{"formula": "GaInZnO4", "sg": "R3m", "case": "P_Ga, ordered model, charge +2", "xc": "DFT-r2SCAN", "distance of the phosphorus atom from its nominal lattice position [Å]": 0.06}
{"formula": "the gas-phase oxidative addition MoCp2 + CH3OH → MoH(CH3O)Cp2", "xc": "ωB97X-D3(BJ)", "activation entropy ΔS‡ at 298 K and 1 bar (triplet pathway, relative to isolated reactants) [J/(mol K)]": -162.0, "zero-point vibrational energy (ZPVE) contribution to the enthalpy of activation from the isolated reactants on the triplet surface [kJ mol⁻¹]": -5.8}
{"formula": "clean (110) surface of molybdenum", "case": "butyltrihydroxysilane adsorbed, 1.12 nm² cell", "xc": "optB88-vdW//r2SCAN+rVV10", "remark": "not checked against measurements", "adsorption energy for molecular (undissociated) adsorption, negative if favourable [eV]": -1.74}
{"formula": "gaseous TiEtCl", "case": "name: chloro(ethyl)titanium", "xc": "CCSD(T)//ωB97X-D3(BJ)", "remark": "not checked against measurements; not a one-electron transition, so may not be a spectrum's first strong band", "vertical ionization potential [eV]": 7.09}
{"formula": "HCl on the bare copper (100) surface", "case": "coverage 0.99 per nm², intact", "xc": "r2SCAN+rVV10", "remark": "this method missed its lab check; at best metastable, as a reacted form is lower in r2SCAN+rVV10", "adsorption energy, defined as E(adsorbate/surface) − E(surface) − E(free adsorbate) [eV]": -0.30}
{"formula": "NH2NH(ad) on a Ru(0001) slab preloaded with 1.9 acac ligands per nm²", "case": "1.59 nm² cell, acac: acetylacetonate", "xc": "r2SCAN+rVV10//rev-vdW-DF2", "remark": "the same calculation in rev-vdW-DF2 missed its lab check on clean surfaces", "E_form using NH3 gas and H2 gas as references [eV]": 0.29}
{"formula": "a-SiO2 (4.1 OH/nm²)", "case": "tetrakis(dimethylamido)zirconium adsorbed on a full inhibitor layer of bis(dimethylamino)dimethylsilane (bound by SiMe2(NMe2)2 + H* → SiC4H12N* + C2H7N; 2.1 per nm²), 1.45 nm² cell", "xc": "transition-state theory on optB88-vdW//r2SCAN+rVV10", "remark": "not checked against measurements; one patch of a glass that a learned potential made; the slab has a lower form; with estimated vibrations", "150 °C rate constant for desorption as the intact molecule, as log10(k/s⁻¹)": 8.4, "250 °C rate constant for desorption as the intact molecule, as log10(k/s⁻¹)": 10.4, "350 °C rate constant for desorption as the intact molecule, as log10(k/s⁻¹)": 11.8}
{"formula": "a-Al2O3 (7.2 OH/nm²)", "case": "surface O atom (bonded to H and Al, and to Si of the adsorbate; 0.2 Å below the adsorbate-free surface's top heavy atom) beside intact adsorbed SiF4, coverage 0.90 per nm²", "xc": "r2SCAN on r2SCAN+rVV10 geometries", "remark": "one small patch, and a learned potential made the glass; the surface is metastable, as it has a lower form; a bond of the surface opens", "Bader charge on O in the ground state [e]": -1.52, "Q_Bader of O (final state, incl. core-hole charge) [e]": -0.93}
{"formula": "otherwise H-terminated Si(001)-(2×1)", "case": "reaction PH2* + H* → PH* + H2(g) (elimination from an adsorbed fragment; the group's H leaves with the other site's H, and its P atom bonds to that site) at neighbouring atoms of two dimers in one row (Si-PH2 and Si-H), 2.36 nm² cell", "xc": "RPBE//r2SCAN+rVV10", "remark": "not checked against measurements", "activation energy barrier (Ea) [eV]": 2.28, "activation energy of the reverse reaction starting from the adsorbed products [eV]": 0.91}
{"formula": "a-HfO2 (6.7 OH/nm²)", "case": "reaction [C5H7O2]* + HfI4 → I* + [C5H7O2]HfI3* at a full inhibitor layer of acetylacetone (enol) (bound by Hacac + OH* → C5H7O2* + H2O; 3.3 per nm²), less one molecule per cell,, 1.19 nm² cell, gas at 10 Pa", "xc": "transition-state theory on ωB97M-V//r2SCAN+rVV10", "remark": "not checked against measurements; from a constrained structure, not a true saddle; one patch of a glass that a learned potential made; the constraint may raise the top; the product can fall back, so it assumes a further step that takes 1 s; with estimated vibrations", "log10 of the site-normalised net rate (s⁻¹) at 150 °C, parallel reactions not considered": -20.0, "log10 of the site-normalised net rate (s⁻¹) at 250 °C, parallel reactions not considered": -16.2, "log10 of the site-normalised net rate (s⁻¹) at 350 °C, parallel reactions not considered": -13.7}
{"formula": "a-Si3N4 with an areal density of 4.3 per nm² for NH2 and 4.3 per nm² for NH", "case": "reaction [C5H7O2]* + MoO2Br2 → Br* + [C5H7O2]MoO2Br at a full inhibitor layer of acetylacetone (enol) (bound by Hacac + NH2* → C5H7O2* + NH3; 3.4 per nm²), 1.16 nm² cell", "xc": "optB88-vdW//r2SCAN+rVV10", "remark": "not checked against measurements; its edge-sharing tetrahedra may be unusually reactive; one patch of a glass that a learned potential made; the slab has a lower form", "reaction energy before product desorption, relative to the separated reactants [eV]": -0.75, "E(separated products) − E(separated reactants) [eV]": 0.33}
{"formula": "rock salt ScP", "case": "r2SCAN structure", "xc": "DFT-HSE06", "average Fermi velocity [×10⁵ m/s]": 7.77}
{"formula": "the gas-phase insertion SiF4 + SiCl2 → SiCl2FSiF3", "xc": "transition-state theory with Eckart tunneling on r2SCAN-D4//ωB97X-D3(BJ)", "remark": "the same calculation in ωB97M-V missed its lab check on rates; may be far slower at low pressure", "log10 of the bimolecular rate constant in cm³/(molecule·s) at 100 °C (high-pressure limit)": -22.1, "log10 of the bimolecular rate constant in cm³/(molecule·s) at 200 °C (high-pressure limit)": -20.4, "log10 of the bimolecular rate constant in cm³/(molecule·s) at 300 °C (high-pressure limit)": -19.3, "log10 of the bimolecular rate constant in cm³/(molecule·s) at 400 °C (high-pressure limit)": -18.4}
{"formula": "4H-SiC", "case": "Cl_C, on the hexagonal site of C, net spin 0 μB at charge +1 and 1 μB at charge 0", "xc": "HISS", "remark": "the spin is unsure", "ΔQ (+1/0) [amu^½ Å]": 1.54, "peak atomic displacement for the +1/0 charge-state pair [Å]": 0.27}
{"formula": "3C-SiC:N (F-43m, 0.926% of C sites, [N] = 4.5×10²⁰ cm⁻³)", "case": "periodic array of neutral dopants, at the undoped r2SCAN lattice, no spin-orbit coupling", "xc": "TASK on r2SCAN geometries", "remark": "the same calculation in HSE06 missed its lab check", "theoretical dopant-induced band-gap change ΔEg between host-derived band edges [eV]": -0.017}
{"formula": "gaseous Si5H12", "case": "name: neopentasilane", "xc": "ωB97X-D3(BJ)", "charge of the central silicon atom in the Hirshfeld scheme [e]": -0.04, "Hirshfeld charge on each silyl ligand [e]": 0.01}
{"formula": "gas-phase reaction V(NtBu)(OMe)3 → V(NtBu)(OMe)2 + OMe", "xc": "a collision-limit estimate on ωB97M(2)//PBE0-D3(BJ)", "remark": "not checked against measurements", "maximum possible log10 k∞ at 200 °C, k∞ in s⁻¹": -22.5, "maximum possible log10 k∞ at 300 °C, k∞ in s⁻¹": -15.2, "maximum possible log10 k∞ at 400 °C, k∞ in s⁻¹": -10.1}
{"formula": "gas-phase dissociation V(OMe)2 → V(OMe) + OCH3", "xc": "PBE0-D3(BJ)//ωB97X-D3(BJ)", "remark": "not checked against measurements", "bond dissociation energy D_0 [eV]": 4.61}
{"formula": "isolated neutral B–Zn diatomic system", "case": "lowest electronic state found, relative to the separate atoms", "xc": "scalar-relativistic MP2", "remark": "not checked against measurements", "interaction energy at a separation of 0.35 Å [eV]": 853.0, "interaction energy at a separation of 0.4 Å [eV]": 617.3, "interaction energy at a separation of 0.45 Å [eV]": 453.3, "interaction energy at a separation of 0.5 Å [eV]": 333.3, "interaction energy at a separation of 0.6 Å [eV]": 180.6, "interaction energy at a separation of 0.7 Å [eV]": 102.7}
{"formula": "ZrO2:B (12.5 cat%) in the monoclinic P21/c phase with compensating V_O on 3.12% of sites", "case": "stress-free, one quasi-random Zr28B4O62 cell", "xc": "r2SCAN+rVV10", "remark": "not checked against measurements", "min(apc, bpc, cpc) [Å]": 5.144, "intermediate pseudocubic lattice parameter [Å]": 5.174, "maximum pseudocubic lattice parameter [Å]": 5.297}
{"formula": "gas-phase reaction GaMe2(OH) → GaMe(OH) + Me", "xc": "a collision-limit estimate on ωB97M-V//PBE0-D3(BJ)", "remark": "not checked against measurements", "maximum possible log10 k∞ at 200 °C, k∞ in s⁻¹": -16.2, "maximum possible log10 k∞ at 300 °C, k∞ in s⁻¹": -10.2, "maximum possible log10 k∞ at 400 °C, k∞ in s⁻¹": -6.0}
{"formula": "CH3CNHCH2 on Ir(111)", "xc": "RPBE//rev-vdW-DF2", "remark": "the same calculation in rev-vdW-DF2 missed its lab check", "reaction energy to form it from the gases CH4, NH3 and H2 [eV]": 3.17}
{"formula": "Hf0.5Zr0.5O2, tetragonal, S.G. P42/nmc, cation sites 12.5% Gd and 12.5% Ta", "case": "stress-free, one quasi-random Hf12Zr12Gd4Ta4O64 cell", "xc": "DFT-HSE06", "remark": "not checked against measurements; the tetragonal cell is distorted, and is tetragonal only on average", "orientationally averaged ε∞": 4.57}
{"formula": "polar orthorhombic (Pca21) Hf0.5Zr0.5O2 with uncompensated vacancies on 1.56% of the O sites", "case": "(111) film at +2% biaxial strain, one quasi-random Hf16Zr16O63 cell, single domain, axis 1 the long one and 3 along the polarization as counted from fluorite", "xc": "DFT-r2SCAN", "remark": "not checked against measurements", "elastic stiffness coefficient c11 (Voigt notation) [GPa]": 282, "elastic stiffness coefficient c22 (Voigt notation) [GPa]": 373, "elastic stiffness coefficient c33 (Voigt notation) [GPa]": 365, "elastic stiffness coefficient c23 (Voigt notation) [GPa]": 110, "elastic stiffness coefficient c13 (Voigt notation) [GPa]": 70, "elastic stiffness coefficient c12 (Voigt notation) [GPa]": 98}